compound; symmetry; system; functional; remark; result
(2×1)-reconstructed Si(100) surface with one H per dimer atom, of which 6.8 per nm² are then replaced with Br; -; recoil ejection of Br from the surface, PKA: outermost Br with 1 Br–Si bond to the surface, E_PKA = 4.862 eV, direction: outward normal, cell: 1.18 nm², temperature: 0 K, one trajectory; r²SCAN molecular dynamics; -; "largest force drawing Br back toward the surface 2.36 eV/Å; displacement of Br along the outward surface normal at the maximum restoring force 0.71 Å; exit angle relative to the surface normal as the bromine breaks free 18 °; parallel kinetic energy E_∥ of Br on clearing the surface 0.05 eV; slab kinetic energy at the moment of Br escape 0.67 eV; Δr_max of the slab atoms as the ejected Br comes clear 0.34 Å"
Σ11 (441)/(-2-25)[1-10] asymmetric tilt grain boundary in rock-salt MgO; -; -; r2SCAN; not checked against measurements; "grain-boundary energy, γ_GB 2.675 J/m^2; volume expansion per unit grain boundary area 0.95 Å"
an isolated pair of neutral Sb and Ta atoms; -; lowest electronic state found, relative to the separate atoms; scalar-relativistic PBE0; not checked against measurements; "pair potential V(r) at r = 0.4 Å 8175.8 eV; pair potential V(r) at r = 0.45 Å 5633.3 eV; pair potential V(r) at r = 0.5 Å 4003.3 eV; pair potential V(r) at r = 0.6 Å 2176.5 eV; pair potential V(r) at r = 0.7 Å 1244.6 eV; pair potential V(r) at r = 0.8 Å 732.2 eV"
germanium (100) surface, initially bare with p(2×2) buckled dimers, with 6.3 × 10¹⁴ Br atoms/cm² adsorbed; -; removal of one surface atom as GeBr2(g), surface area of 1.28 nm² per cell; rev-vdW-DF2//r²SCAN+rVV10; "not checked against measurements; an upper bound"; E_removal (easiest site found, any ligands from the surface) 2.72 eV
MoS2 monolayer covered by a parallel-oriented WS2 monolayer in AbA CaC registry; -; stacking listed bottom to top, anions in uppercase, layers strained to a common in-plane lattice constant; r²SCAN+rVV10; not checked against measurements; "E − E(AbA BcB) -0.90 meV per unit cell; interlayer spacing d (between the facing atomic planes) 3.120 Å; potential step (top vacuum minus bottom vacuum) 85.4 mV; ω_shear (rigid layers) 19.1 1/cm; rigid-layer breathing mode frequency 32.7 1/cm; areal density of electrons transferred from the bottom to the top layer -2.62 ×10¹² cm⁻²"
InGaZnO4 (amorphous, low density, 5.53 g/cm³); -; "Zn atom (with a share of the trapped electrons; neighbours O at 1.95 Å; H at 1.67 Å; nearest metal In at 2.56 Å; 1.22 Å from the defect) at an O vacancy holding one H (charge -1; as H on metal; the missing O was bonded to 1 In and 2 Zn; nearest metals Zn at 1.2 Å, In at 1.9 Å, Zn at 2.1 Å, Ga at 3.1 Å and Zn at 3.7 Å)"; LAK ΔSCF on r²SCAN geometries; "not checked against measurements; a learned potential made the glass; metals trap two of the electrons, and in HSE06 such forms are almost never as stable as charge +1; includes a lasting rearrangement of the glass; without the cell's charged background, about 0.2 eV higher per unit of positive charge"; XPS chemical shift ΔE_b of the Zn 2p level relative to its mean in the defect-free film 0.60 eV
gas-phase ion-pair formation e⁻ + TiCp(OH)3 → TiCp(OH)2⁺ + OH⁻ + e⁻; -; -; r²SCAN-D4//ωB97X-D3(BJ); not checked against measurements; E_th (thermochemical, 0 K) 9.14 eV
gaseous SePh2; -; -; PBE0-D3(BJ); -; "Se-C bond distance, center to ligand 1.911 Å; IAO charge on the central Se 0.21 e; Bader charge of the central Se atom 0.28 e"
pair of neutral Cl and W atoms in vacuum; -; most stable electronic state found, E = 0 for the dissociated atoms; scalar-relativistic LDA; "not checked against measurements; lacks spin-orbit coupling, which matters here"; "pair potential V(r) at r = 1 Å 127.5 eV; pair potential V(r) at r = 1.1 Å 80.66 eV; pair potential V(r) at r = 1.2 Å 50.31 eV; pair potential V(r) at r = 1.3 Å 30.63 eV; pair potential V(r) at r = 1.4 Å 17.88 eV; pair potential V(r) at r = 1.5 Å 9.333 eV"
the aqueous cleavage of the Si-O bond of Si(CH2Cl)(OH)2-OSiH3 (a cluster model of a low-k film or a silane's monolayer) by HF; -; 3 further explicit waters, etchant at 1 mol/L, associative path; ωB97M-V/SMD//B3LYP-D4; this method missed its lab check; "electronic energy of the reactant complex relative to the isolated reactants -37.8 kJ/mol; ΔE_elec of TS1 (Si–F formation, 2 H transfers) vs. separated reactants -6.5 kJ/mol; ΔE_el (separated reactants → INT1 adduct) -21.2 kJ/mol; electronic energy ΔE of the second TS (transfer of H) measured from the separated reactants -18.5 kJ/mol; electronic energy change on forming the second intermediate (an adduct) from the isolated reactants -23.5 kJ/mol; TS3 electronic energy (Si-O bond breaks, vs. free reactants) -21.3 kJ/mol"
wurtzite ZnO; P63mc, #186; P_Zn defect, charge +3, atom: O with 1 P at 1.57 Å and 1 Zn at 2.25 Å, 1.6 Å from the defect; r2SCAN; -; "QTAIM atomic charge of O in the ground state -1.49 e; Bader charge difference Δq of O (defective minus pristine crystal) -0.22 e"
ZrHfO4; Pc, #7; (N_O + Mg_Hf) complex, ferroelectric orthorhombic phase with alternating (001) planes of Hf and Zr, q = +3, at the O site neighboring 2 Hf at 2.04–2.13 Å and 1 Zr at 2.17 Å; r2SCAN; such values missed their lab check; "O 1s initial-state CLS (binding-energy scale, perfect-crystal reference) of one atom at a distance of 4.3 Å from the defect centre 0.33 eV; O 1s initial-state CLS (binding-energy scale, perfect-crystal reference) of one atom at a distance of 4.9 Å from the defect centre 0.75 eV; O 1s initial-state CLS (binding-energy scale, perfect-crystal reference) of one atom at a distance of 5.8 Å from the defect centre 0.70 eV"
tetragonal (P42/nmc) Hf0.5Zr0.5O2 with Sc on 6.25% of the cation sites and compensating vacancies on 1.56% of the O sites; -; clamped to the polar phase's (111) plane at +3% biaxial strain, in its own lowest orientation, one quasi-random Hf15Zr15Sc2O63 cell; r²SCAN+rVV10; "not checked against measurements; the tetragonal cell is distorted, and is tetragonal only on average"; average high-frequency dielectric constant ε_∞ 4.82
HF-induced splitting of AlF2(H2O)-OAl(OH)2(H2O) (Al2O3 model cluster) at its Al–O bond under aqueous conditions; -; pathway with the entering group first bound to the metal, at 1 M etchant with 3 more explicit waters; ωB97M-V/SMD//B3LYP-D4; "this method missed its lab check; the change with temperature is unreliable; the metal has fewer neighbors than in many solids, so may react far more easily than its film; the metal may hold too few waters; ωB97M-V's barriers on metals are below measured ones; forms with a further bridge, which can be much lower, were left out"; "Δ‡G at 80 °C (greatest increase from the reactants or any preceding local minimum) 27.9 kJ/mol; base-10 logarithm of the per-bond Eyring rate in s⁻¹ at 80 °C and an etchant concentration of 1 mol L⁻¹ 8.7"
SiO2 on 3C-SiC(001); -; "C atom (bonded to 4 Si at 1.85 to 1.89 Å; 1.8 Å into the 3C-SiC from the interface) in a stack"; HSE06 ΔSCF; "atoms' shifts narrowly missed their lab check; one small model of the interface"; core-level C 1s binding-energy shift (relative to the mean line inside the 3C-SiC) 0.00 eV
IrAl; Pm-3m; free-standing 0.64 nm thick (110) film, 3 atomic layers, with 7.9 Cl atoms/nm² adsorbed in an ordered layer on the top face, 300 K, current along [1-10]; r2SCAN; "not checked against measurements; the adsorbed atoms are so close that they probably repel and overlap"; "width-normalized ballistic conductance 3.59 G₀/nm; ballistic conductance per unit area 0.438 ×10¹⁵ S/m²; ballistic conductance per area normalized to the bulk value 1.43; (σ/τ)/(σ/τ)_bulk at equal constant τ 0.657; ballistic conductance relative to the clean film along the same crystal direction 0.517"
ZrSiO4; I41/amd, #141; V_Zr defect, most stable configuration of each charge state; r2SCAN; not checked against measurements; "relaxation volume (charge state -2, electron reservoir at the VBM) 6.8 Å^3; relaxation volume in charge state -2 with the Fermi level at the conduction band minimum -2.0 Å^3; gradient of formation energy against tensile biaxial strain, (001) plane, charge -2, p-type limit (E_F at VBM) -63 meV/%; strain sensitivity of the defect formation energy under [100] uniaxial tensile stress, signed minimum over orientations (q = -2, Fermi level at VBM) -91 meV/%; strain coefficient of the formation energy (tension positive) for uniaxial loading along [100] with free lateral relaxation, most positive over orientations, charge -2, Fermi level at E_V 31 meV/%"
amorphous InGaZnO_x (In/Ga/Zn molar ratio 2/1/3); -; "O atom (bonded to 1 In, 1 Ga and 1 Zn; 3.96 Å from the defect) at interstitial H (charge -1; as a hydroxyl; nearest metals Zn at 2.5 Å, Zn at 2.6 Å, In at 2.7 Å, In at 2.9 Å and Zn at 2.9 Å)"; r2SCAN; "not checked against measurements; a learned potential made the glass; it may ionize in a larger cell; metals trap two of the electrons, and in HSE06 such forms are almost never as stable as charge +1; without the cell's charged background, about 0.2 eV higher per unit of positive charge; with the core hole its sign may differ"; "O 1s XPS binding energy shift (initial-state approximation) referenced to the mean of all O sites in the defect-free film -0.56 eV; O 1s binding energy shift in the initial-state approximation, relative to the same atom without the defect -0.33 eV"
Ta in place of Li at the 180° domain wall on (11-20) in R3c LiTaO3; -; the Y wall, charge +4, defect at (0.25, 0.25, 0.25) of the non-polar parent's rhombohedral cell, one defect per 81 Å² of wall; PBEsol on r²SCAN+rVV10 geometries; not checked against measurements; DW migration barrier, defect-free, same wall area 0.105 eV
the aqueous cleavage of the Si-Si bond of SiH2(OH)-SiH(SiH3)2 (a cluster model of silicon) by OH⁻; -; 3 further explicit waters, etchant at 1 mol/L, direct path with no adduct; LC-ωPBE-D3(BJ)/SMD//B3LYP-D4; this method missed its lab check; "Δ‡G at 25 °C (greatest increase from the reactants or any preceding local minimum) 74.9 kJ/mol; base-10 logarithm of the per-bond Eyring rate in s⁻¹ at 25 °C and an etchant concentration of 1 mol L⁻¹ -0.3"
CH2CCH on Si-terminated TaSi2(10-12); -; -; rev-vdW-DF2; the surface itself rearranges; "d_min(C–Si), adsorbate C to surface Si 1.91 Å; d_min(C–Ta), adsorbate C to surface Ta 2.22 Å; d_max(C-H) within the adsorbate 1.11 Å; longest C-C bond length in the adsorbate 1.52 Å"
clean (100)-oriented TiN surface; -; "reaction [C2F3O2]* + MoCl5 → Cl* + [C2F3O2]MoCl4* at a full inhibitor layer of CF3COOH (bound by CF3COOH → C2O2F3* + ½ H2; 5.6 per nm²), 1.78 nm² periodic slab, gas held at 10 Pa"; transition-state theory on r²SCAN+rVV10; "not checked against measurements; from a constrained structure, not a true saddle; with estimated vibrations"; "log10 of the frequency factor for reaction of the adsorbed molecule in s⁻¹ at 400 °C 10.8; log k (base 10, k in s⁻¹) for the surface reaction from the adsorbed state at 400 °C -16.6"
AlN; P63mc, #186; (10-10) cleavage with As replacing N atoms at the fracture plane, WZ phase, As coverage of the plane 1.62 nm⁻² = 1 per 4 primitive surface cells, cell charge q = 0, interlayer distance at the cut 1.79 Å, both surfaces Al–N terminated; r2SCAN; on a k-mesh that may miss the band edges; "calculated band gap at a rigid opening of 0.25 Å 3.49 eV; calculated band gap at a rigid opening of 0.45 Å 3.11 eV; calculated band gap at a rigid opening of 0.65 Å 2.71 eV; calculated band gap at a rigid opening of 0.9 Å 2.24 eV; calculated band gap at a rigid opening of 1.4 Å 1.51 eV; calculated band gap at a rigid opening of 2.2 Å 0.97 eV"
amorphous oxide of In and Zn in the atomic ratio 1:3; -; "Zn atom (neighbours O at 1.89, 1.94, 2.00 and 2.05 Å; nearest metal Zn at 2.86 Å; 2.51 Å from the defect) at interstitial H (charge 0; as H on metal; nearest metals Zn at 1.7 Å, Zn at 1.8 Å, Zn at 2.5 Å, Zn at 2.8 Å and Zn at 2.8 Å)"; LAK on r²SCAN geometries; "a learned potential made the glass; the structure isn't a minimum in HSE06; this form is never the stable one in HSE06"; "atomic s spin population ρ_s in the PAW sphere -0.002 electrons; n_p↑ − n_p↓ within the atomic PAW sphere -0.002 electrons; on-site d spin population (PAW sphere) 0.009 electrons"
gaseous MoH(cyclo[CH2CHCHCHCHCHCH])(OSi(NH2)3)(CO)2; -; -; ωB97X-D3(BJ); -; magnitude of the dipole moment 2.85 D
gas-phase abstraction Pt(acac)2 + H → Pt(CH3C(O)CHC(CH2)O)(acac) + H2; -; acac: acetylacetonate; PBE0-D3(BJ)//ωB97X-D3(BJ); the same calculation in ωB97M-V missed its lab check on transition metals' reaction enthalpies; enthalpy of reaction at 298 K -37.0 kJ/mol
pair of neutral Re and Pt atoms in vacuum; -; lowest electronic state found, unrestricted calculation; scalar-relativistic PBE0; unlike r2SCAN's; net unpaired electron count at an internuclear distance of 1.3 Å 1
tetragonal (P42/nmc) HfO2 with Er on 6.25% of the cation sites and compensating vacancies on 1.56% of the O sites; -; clamped to the polar phase's (111) plane at 0% biaxial strain, in its own lowest orientation, one quasi-random Hf30Er2O63 cell; PBEsol; "not checked against measurements; the tetragonal cell is distorted, and is tetragonal only on average"; average high-frequency dielectric constant ε_∞ 5.10
the gas-phase reaction Al(N(CH3)2)Cl2 → AlCl2 + N(CH3)2; -; -; PBE0-D3(BJ); not checked against measurements; "reaction enthalpy at 298 K 368.1 kJ/mol; reaction entropy ΔS at T = 298 K and p = 1 bar 190 J/(mol K)"
adsorbed manganese cluster of 4 atoms on single-layer WS2; -; putative global minimum, unreacted with the surface; HSE06+D3(BJ)//r²SCAN+rVV10; "the same calculation in r2SCAN+rVV10 missed its lab check; rests on an intact structure that is metastable against reacting with the surface"; fragmentation energy into adsorbed clusters of 2 and 2 atoms 1.63 eV
clean Cu(111) surface; -; one impact of a neutral 25 eV Ne atom, normally incident on a substrate at 0 K, aimed 0.1 Å off the outermost copper atom, along a line 0.10 Å from top-layer copper and 1.36 Å from copper 2.1 Å beneath the top; r²SCAN molecular dynamics; "the pseudopotentials make the closest collision's repulsion too low; one trajectory, not a mean"; "final kinetic energy E_k of the atoms left behind after a 176 fs simulation 4.87 eV; ΔE_pot(t_end = 176 fs) 7.86 eV; heat carried away to the surrounding material via damping during the entire 176 fs simulation 4.14 eV"
polar o-phase of Hf0.5Zr0.5O2 (Pca2₁); -; (001) thin film under +1% epitaxial strain, equal biaxial, one Hf16Zr16O64 SQS supercell, single-domain, Cartesian 1 along the longest lattice vector of the polar cell, 3 along +P with fluorite as the zero of polarization; r2SCAN; not checked against measurements; piezoelectric strain coefficient d33,f of a clamped thin film, normal to the film plane -4.56 pm/V